Q: What does r2SCAN+U give for orthorhombic Tl2CuAuO2 (space group F222)?
A: The bulk modulus is 29 GPa.